First-principles data

With HSE06, we obtain for the BaMoF₆ (112̄0) surface (space group R3̄) (15.9 Å film) (remark: doubtful: the result may owe much to the strain of another method's geometry) an EA of 5.45 eV.
With r²SCAN, we obtain for the Ba₄N₂HBr (112̄0) surface (space group R3̄m) (10.0 Å film) an EA of 1.07 eV.
With HSEsol, we obtain for a 2D slab of GeAs₂ (space group Pbam) (1 layer) an EA of 3.79 eV.
With PBEsol, we obtain for the CsMnBr₃ (101̄0) surface (space group P6₃/mmc) (6.5 Å film) (remark: not the ground state) an EA of 3.40 eV.
Calculations on a thin (101)-oriented layer of LaOBr (about 14 Å thick) with MGGAC yield an EA of 0.50 eV.
Calculations on the ordered In₀.₈Ga₀.₂P₀.₂Sb₀.₈ (010) surface (space group Cm) (6.7 Å film) with r²SCAN yield an EA of 4.40 eV.
Calculations on the Na₂Li₂PbSb₂ (101̄1) surface (space group R3̄m) (8.4 Å film) with TASK yield an EA of 2.52 eV.
Calculations on the ordered AlP₀.₅As₀.₅ (110) surface (space group I4̄2d) (5.9 Å film) with HLE16 yield an EA of 5.63 eV.
With PBEsol, we obtain for the Y₂PdAs₂ (112̄0) surface (space group P6₃mc) (4.2 Å film) an EA of 3.73 eV.
Calculations on the HfSeTe (001) surface (space group F4̄3m) (10.9 Å film) with HISS yield an EA of 4.99 eV.
Calculations on the K₂PdF₄ (110) surface (space group C2/m) (15.0 Å film) with r²SCAN yield an EA of 2.57 eV.
With r²SCAN, we obtain for the BaZrPd₂Sb₂ (112̄0) surface (space group P3̄m1) (4.6 Å film) an EA of 3.61 eV.
With TM, we obtain for the BaAgAsTe₃ (110) surface (space group P2₁/m) (11.6 Å film) an EA of 3.17 eV.
Calculations on the Sr₂Ca₂SbBiO (100) surface (space group I4mm) (9.5 Å film) with HISS+SOC yield an EA of 2.46 eV.
Calculations on a 2D slab of In₂S₂Se with HISS yield an EA of 5.83 eV.
Calculations on the ordered Mg₀.₅Hg₀.₅Te (110) surface (space group I4̄2d) (9.1 Å film) with HSE06 yield an EA of 3.66 eV.
Calculations on the YGaF₆ (001) surface (space group Fm3̄m) (16.2 Å film) with PBEsol yield an EA of 3.62 eV.
Calculations on the Zn₃Se₂Te (101̄0) surface (space group P6₃mc) (10.6 Å film) with BEEF-vdW yield an EA of 4.12 eV.
Calculations on the LiFeO₃ (100) surface (space group Pnna) (7.1 Å film) with r2SCAN+rVV10 (remark: not the ground state) yield an EA of 6.69 eV.
Calculations on the orthorhombic Cu₂CdGeSe₄ (110) surface (10.4 Å film) with LDA yield an EA of 4.24 eV.
With optPBE-vdW, we obtain for the Ba₂GeNAs (010) surface (space group P2₁/m) (6.3 Å film) an EA of 2.77 eV.
Calculations on the GaI₂ (100) surface (space group C2) (12.4 Å film) with r²SCAN yield an EA of 3.86 eV.
Calculations on the ordered Mg₀.₂Hg₀.₈Se₀.₂Te₀.₈ (010) surface (space group Imm2) (9.1 Å film) with N12-SX yield an EA of 3.99 eV.
Calculations on the SrHN (100) surface (space group I4mm) (9.4 Å film) with optB88-vdW yield an EA of 1.78 eV.